Computed values

crystal & symmetry & system & theory & remark & result \\
\hline
Ru3Ni2Al5 & P2/m & - & TPSS & - & density of states within about 0.4 eV of the Fermi level 0.294 states/eV per atom \\
MnIrPtGa & I$\bar{4}$m2 & - & r2SCAN+rVV10 & - & density of states within about 0.4 eV of the Fermi level 0.238 states/eV per atom; largest spin moment on one atom 3.936 μB \\
PtPd$_{12}$Bi$_3$ & P4/mmm & neutral palladium vacancy defect (site 3 of 5), 32-atom host supercell & MS0 & - & density of states within about 0.4 eV of the Fermi level 0.747 states/eV per atom \\
antiperovskite Ni$_3$InN & - & - & r2SCAN+rVV10 & - & density of states within about 0.4 eV of the Fermi level 0.395 states/eV per atom \\
TiWMoAl$_9$ & Fmm2 & neutral aluminum vacancy defect (next to 8 Al, 2 Mo and 2 W), 36-atom host supercell & optB88-vdW & - & density of states within about 0.4 eV of the Fermi level 0.270 states/eV per atom \\
TaMo$_7$N$_8$ & Cm & carbon substitutional on nitrogen (site 5 of 6), substituted fraction x = 1/16 & r2SCAN & - & density of states within about 0.4 eV of the Fermi level 0.401 states/eV per atom \\
Sr$_2$Ag$_4$SbAs$_3$ & C222 & germanium substitutional on arsenic (8-fold site), substituted fraction x = 1/9 & r2SCAN & - & density of states within about 0.4 eV of the Fermi level 0.256 states/eV per atom \\
2H-NbS2 & P63/mmc & I substituting for S, 1 in 16 & rVV10 & - & density of states within about 0.4 eV of the Fermi level 0.611 states/eV per atom \\
Nb3Mo2 & I4/mmm & Ti substituting for Mo, 1 in 10 & HSE06 & - & density of states within about 0.4 eV of the Fermi level 0.743 states/eV per atom \\
Ge$_7$Si$_3$C$_4$ & Cm & neutral germanium antisite on the silicon site (next to 3 Ge and 1 Si), 42-atom host supercell & HSE06 & - & density of states within about 0.4 eV of the Fermi level 0.113 states/eV per atom \\
NaOsO$_3$ & Pnma & - & HSEsol+SOC & - & density of states within about 0.4 eV of the Fermi level 0.346 states/eV per atom \\
Ba2Ag3ZnAl4 & P-4m2 & neutral Zn-on-Al antisite (site 3 of 3), 30-atom cell & BEEF-vdW & - & density of states within about 0.4 eV of the Fermi level 0.547 states/eV per atom \\
FeIr$_7$ & I4/mmm & ruthenium substitutional on iron, substituted fraction x = 1/4 & TM & - & density of states within about 0.4 eV of the Fermi level 0.904 states/eV per atom; spin polarisation near the Fermi level 1.51 %; largest spin moment on one atom 2.916 μB \\
A15 Ta$_3$Sn & - & antimony substitutional on tin, substituted fraction x = 1/16 & r2SCAN & - & density of states within about 0.4 eV of the Fermi level 0.893 states/eV per atom \\
LaPdZn & Pnma & - & HSE06 & - & density of states within about 0.4 eV of the Fermi level 0.536 states/eV per atom \\
BaNb$_7$O$_9$ & P4/mmm & gallium substitutional on niobium (site 3 of 3), substituted fraction x = 1/14 & PBEsol & - & density of states within about 0.4 eV of the Fermi level 0.275 states/eV per atom \\
Hf$_3$Zr$_5$O$_4$ & Imm2 & - & r2SCAN & - & density of states within about 0.4 eV of the Fermi level 0.480 states/eV per atom; energy of mixing from Zr2O and Hf2O in the P42/mnm structure 0.712 meV/atom \\
NbMo$_{11}$Al$_4$ & I$\bar{4}$2m & neutral niobium antisite on the aluminum site, 32-atom host supercell & PBEsol & - & density of states within about 0.4 eV of the Fermi level 0.471 states/eV per atom \\
Zr5Al3N & P63/mcm & - & GAM & - & density of states within about 0.4 eV of the Fermi level 0.694 states/eV per atom \\
Pd5Au2Cu & Pbam & - & r2SCAN & - & density of states within about 0.4 eV of the Fermi level 0.981 states/eV per atom \\
ZrMoN2 & P-6m2 & P substituting for N (next to 3 Mo and 2 Zr), 1 in 16 & r2SCAN+SOC & - & density of states within about 0.4 eV of the Fermi level 0.415 states/eV per atom \\
UOs2Si2 & C2/m & neutral Si vacancy, 30-atom cell & r2SCAN & - & density of states within about 0.4 eV of the Fermi level 0.702 states/eV per atom; spin polarisation near the Fermi level 3.77 %; net spin moment of the cell 0.654 μB; largest spin moment on one atom 2.185 μB \\
GeS & Amm2 & - & HSE06 & - & density of states within about 0.4 eV of the Fermi level 0.042 states/eV per atom \\
Ta2NbN3 & P63/mmc & neutral O interstitial, 48-atom cell & SOGGA & - & density of states within about 0.4 eV of the Fermi level 0.276 states/eV per atom \\
Pd$_3$Bi & Pmma & neutral palladium vacancy defect (site 2 of 4), 32-atom host supercell & HISS & - & density of states within about 0.4 eV of the Fermi level 0.339 states/eV per atom \\
Sc$_6$Al$_2$N & Fm$\bar{3}$m & gallium substitutional on aluminum, substituted fraction x = 1/8 & HSE06 & - & density of states within about 0.4 eV of the Fermi level 0.690 states/eV per atom \\
zeta′-Au$_5$Sn & - & antimony substitutional on gold (next to 9 Au and 3 Sn), substituted fraction x = 1/20 & PBEsol & doubtful & density of states within about 0.4 eV of the Fermi level 0.284 states/eV per atom \\
L12 AuCu$_3$ & - & - & r2SCAN+SOC & - & density of states within about 0.4 eV of the Fermi level 0.281 states/eV per atom \\
Au$_4$In$_2$SnSb & I4/mmm & - & SOGGA & - & density of states within about 0.4 eV of the Fermi level 0.407 states/eV per atom \\
ScRh$_6$As$_4$ & P$\bar{6}$m2 & neutral arsenic vacancy defect (6-fold site), 33-atom host supercell & PBEsol & doubtful: the average over energy may be far from the value at the Fermi level itself, and can even change the other way & density of states within about 0.4 eV of the Fermi level 0.504 states/eV per atom \\
MgZr$_3$ & P4/mmm & neutral zirconium vacancy defect (next to 12 Zr), 36-atom host supercell & PBEsol & - & density of states within about 0.4 eV of the Fermi level 1.029 states/eV per atom \\
LuAgSn & P$\bar{6}$2m & - & HSE06 & - & density of states within about 0.4 eV of the Fermi level 0.123 states/eV per atom \\